Calculated properties

CCSD(T)//ωB97X-D3(BJ) run on process TiCl3I(g) + e⁻ → TiCl2I(g) + Cl⁺(g) + 2e⁻ (remark: not checked against measurements; some of this molecule's thresholds have a large triples correction) finished: minimum energy thermochemically required for the reaction at 0 K = 16.90 eV
hybrid DFT (HSE06) run on α-Al2O3, Ni_Al defect, ground-state configuration in each charge state (remark: not checked against measurements) finished: transition level ε(0/1−) measured from the VBM = 2.20 eV, linear pressure coefficient of ε(0/-1) − E_VBM = 22 meV/GPa, pressure coefficient of EC − ε(0/-1) = 30 meV/GPa
rev-vdW-DF2 run on HCHO adsorbate on Ni(111) (remark: this method missed its lab check on binding energies) finished: harmonic-oscillator adsorption free energy at 10 Pa, 200 °C = 0.27 eV, harmonic-oscillator adsorption free energy at 10 Pa, 300 °C = 0.52 eV, harmonic-oscillator adsorption free energy at 10 Pa, 400 °C = 0.78 eV
scalar-relativistic MP2 run on pair of neutral Ti and Ru atoms in vacuum, most stable electronic state found, E = 0 for the dissociated atoms (remark: not checked against measurements; far from CCSD(T), as second order isn't enough) finished: interaction energy at a separation of 1.2 Å = 26.39 eV, interaction energy at a separation of 1.6 Å = -8.183 eV
harmonic transition-state theory on r²SCAN+rVV10//rev-vdW-DF2 run on the reaction CH3C(O)C(CH)CH2* → CH2C(CH)C(CH2)O* + H* on Ru(10-11) (remark: the same calculation in rev-vdW-DF2 missed its lab check on barriers) finished: log10 of the rate constant of the forward reaction in s⁻¹ at 200 °C = 8.4, log10 of the rate constant of the forward reaction in s⁻¹ at 300 °C = 9.2, log10 of the rate constant of the forward reaction in s⁻¹ at 400 °C = 9.7, log10 of the backward rate constant in site⁻¹ s⁻¹ at 300 °C and unit coverages = 5.1
DD-PBE0 on HSE06 geometries run on monoclinic Ga2O3, Ni_Ga defect, charge 0, spin 1/2, on the Ga site with 6 O at a mean 2.00 Å, about C1 symmetry, nucleus: O with 3 Ga at 1.85 to 2.03 Å and 1 Ni at 2.12 Å, 2.12 Å from the atom with the most spin finished: ¹⁷O Fermi contact term = -49.0 MHz, A_dip(¹⁷O) (A∥ = A_iso + 2A_dip) = -12.6 MHz, ¹⁷O quadrupole coupling constant = -2.59 MHz, integrated spin magnetization in the atom's Voronoi volume = 0.070 electrons
HISS run on beta-Si3N4, O_i defect, total spin moment of 1 μB in the -1 charge state and 0 μB in the -2 charge state (remark: one charge is never the lowest (negative U); the carrier changes its orbital on the way; one vibration describes it poorly; such barriers missed their lab check, and real ones can be far lower) finished: classical electron capture barrier at charge -1 from the configuration coordinate diagram = 1.12 eV, electron capture barrier from Marcus theory (initial charge state -1) = 0.53 eV, Marcus-theory energy barrier to hole capture, initial charge -2 = 0.15 eV
hybrid DFT (HSE06) run on O vacancy close to the Si(001)/Al2O3 interface, interface 1: Al2O3/top Si(001) face, depth into amorphous Al2O3: 4.3 Å, site coordination: 3 Al (remark: one site in one model; one charge is only metastable; includes a wider rearrangement of the stack; not converged with the cell's size; an unsure charge correction; a lower structure may be missing; this method missed its lab check) finished: thermodynamic charge-state transition energy (+2/+1) from the top of the silicon valence band = 2.05 eV, (+2/+1) charge transition level below the CBM of Si = -0.92 eV, thermodynamic transition level ε(+2/+1) relative to the valence band maximum of amorphous Al2O3 = 4.58 eV, trap level (+2/+1) below EC of a-Al2O3 = 0.86 eV
r²SCAN + defect scattering theory run on Cu (Fm-3m), I_Cu defect finished: specific residual resistivity (dilute limit) = 9.36 μΩ cm per at.%
PBE0-D3(BJ)/SMD//B3LYP-D4 run on Si-O bond breaking by HF(aq) plus H3O⁺(aq) in SiO2 modeled as a Si(OH)F2-OSiH3 cluster, associative mechanism, 3 additional explicit waters, preformed etchant complex at 1 mol/L (remark: this method missed its lab check; the change with temperature is unreliable) finished: common logarithm of the transition-state theory (TST) rate per bond per second with 1 molar pre-associated etchant at 80 °C = 3.6
r²SCAN+rVV10//rev-vdW-DF2 run on AlH3 + ScBr3 → AlH3Br + ScBr2 reaction with all species adsorbed on Al/Sc-terminated Al3Sc(111) (remark: the same calculation in rev-vdW-DF2 missed its lab check; the saddle is only one stage's, and another may be higher; DFT didn't follow the whole path; the top lies below the separated reactants or products) finished: transition-state energy relative to the separately adsorbed reactants = 0.56 eV
hybrid DFT (HSE06) run on InGaZnO4 (P2/m), V_In defect, Ga and Zn ordered in rows, charge -2, spin 1/2, on the In site with 6 O at a mean 2.19 Å, about Cs symmetry, nucleus: In with 6 O at 2.11 to 2.29 Å, 3.97 Å from the atom with the most spin, mean of 2 alike (remark: the isotropic part lacks core polarization) finished: indium-115 isotropic HFC constant = -2.97 MHz, ¹¹⁵In dipolar hyperfine coupling T (A∥ = A_iso + 2T) = 0.25 MHz